DFT results

- Mn2PdPtNi4 (Pmm2): DFT-PBE net moment 1.16 μB/atom
- berndtite (SnS2) (P-3m1), -1% [11-20] uniaxial strain: HSE06@PBE calculated band gap 2.05 eV; vs measured: unstrained SnS2 (CdI2 type, P-3m1): band gap = 2.22 eV (single crystal, 300 K, indirect, allowed transitions, optical absorption)
- ordered Ga0.5Al0.5Sb (P3m1), +1.5% [11-20] uniaxial strain: PBE0@PBE calculated smallest direct gap 1.438 eV
- WMoN (R3m), 3 GPa: DFT-PBEsol change in volume -0.835 %
- Hf3Ti5N8 (P2/m), +2% biaxial strain in the (001) plane: DFT-r2SCAN density of states within about 0.4 eV of the Fermi level 0.400 states/eV per atom, energy relative to the unstrained cell 12.95 meV/atom, mean in-plane stress, positive in tension 10.13 GPa
- NbMnB (P-62m): DFT-PBEsol (remark: doubtful) density of states within about 0.2 eV of the Fermi level 0.397 states/eV per atom
- HfZrW3Ti3Si8 (Pmm2), +1.2% biaxial strain in the (001) plane: DFT-PBE volume 15.9 Å³/atom
- BaLaBiCl8 (C2), +2% uniaxial strain along [010]: vdW-DF-C09 hole mass (harmonic mean over directions) 1.672 m_e